Simulation summary

SrCa3Rh (P-1), neutral Ca vacancy (10-fold site), 30-atom cell
functional: HSE
N(E) within ~0.4 eV of EF: 0.566 states/eV per atom

Bi4InBa (No. 216)
functional: HSE
remark: doubtful
N(E) within ~0.4 eV of EF: 0.492 states/eV per atom

Ni4FeMn5 (No. 83)
functional: r²SCAN
N(E) within ~0.4 eV of EF: 0.395 states/eV per atom
spin polarisation in the vicinity of the Fermi level: -21.96 %
maximum atom-resolved spin moment: 3.776 Bohr magnetons

NiTi2 (No. 227), Sn_Ni, 1 in 8
functional: MS1
N(E) within ~0.4 eV of EF: 1.155 states/eV per atom

Cu3Ir (No. 194), neutral V_Ir, 24-atom cell
functional: optB88-vdW
N(E) within ~0.4 eV of EF: 0.817 states/eV per atom

Ag9Al2Sn (P4/mmm)
functional: EV93
N(E) within ~0.4 eV of EF: 0.297 states/eV per atom

Ti3AgCu4 (Pmm2), neutral Ag vacancy, 32-atom cell
functional: GGA-PBEsol
N(E) within ~0.4 eV of EF: 0.852 states/eV per atom

Al2Nb3TaMo2C6 (No. 6)
functional: r²SCAN
N(E) within ~0.4 eV of EF: 0.349 states/eV per atom
enthalpy of mixing ΔH_mix from the R3m end members MoNb2AlC3 and MoTa2AlC3: -4.950 meV/atom

TaMo3S7Te (P3m1), Sb substituting for S (site 1 of 7), 1 in 28
functional: r2SCAN+D3(BJ)
N(E) within ~0.4 eV of EF: 0.181 states/eV per atom

In7Pd3 (No. 229), Ni_Pd, 1 in 12
functional: GGA-PBEsol
N(E) within ~0.4 eV of EF: 0.233 states/eV per atom

AgCuPt4 (No. 119)
functional: rMS-RPBEl
remark: doubtful
N(E) within ~0.4 eV of EF: 0.418 states/eV per atom

HfRhCuAl (F-43m)
functional: SG4
N(E) within ~0.4 eV of EF: 0.562 states/eV per atom

Ga6Y (No. 125), neutral Y_Ga (5-fold site), 28-atom cell
functional: HSE
N(E) within ~0.4 eV of EF: 0.270 states/eV per atom

InPdPtZr (No. 216), Sn_In, 1 in 8
functional: r2SCAN-L
N(E) within ~0.4 eV of EF: 0.563 states/eV per atom

Al5NiRu5Nb (No. 119), neutral V_Al (site 2 of 3), 24-atom cell
functional: HSE
N(E) within ~0.4 eV of EF: 0.376 states/eV per atom

BiAuMgTe3 (No. 11), Na_Mg, 1 in 4
functional: MS0
N(E) within ~0.4 eV of EF: 0.125 states/eV per atom

In2Rh3Ti (No. 123), Hf_Ti, 1 in 4
functional: GGA-PBEsol
N(E) within ~0.4 eV of EF: 0.586 states/eV per atom

InPd5 (No. 155), neutral V_In, 24-atom cell
functional: rev-vdW-DF2
N(E) within ~0.4 eV of EF: 1.391 states/eV per atom

MoTi2ZrN2 (No. 10), neutral H_i, 24-atom cell
functional: GGA-PBEsol
N(E) within ~0.4 eV of EF: 0.466 states/eV per atom

Au5Ta (No. 38)
functional: r2SCAN+SOC
N(E) within ~0.4 eV of EF: 0.496 states/eV per atom

AuPdPtMg (No. 47), neutral V_Au, 32-atom cell
functional: r²SCAN
N(E) within ~0.4 eV of EF: 0.523 states/eV per atom

Al2Co8WTi (No. 156)
functional: BEEF-vdW
N(E) within ~0.4 eV of EF: 1.319 states/eV per atom
spin polarisation in the vicinity of the Fermi level: -25.81 %
maximum atom-resolved spin moment: 1.389 Bohr magnetons

PtPd6Cu (P4/mmm)
functional: r²SCAN
N(E) within ~0.4 eV of EF: 1.415 states/eV per atom

GaIn5S8 (No. 82), neutral V_S (next to 1 Ga and 3 In), 28-atom cell
functional: v2-sregTM
N(E) within ~0.4 eV of EF: 0.170 states/eV per atom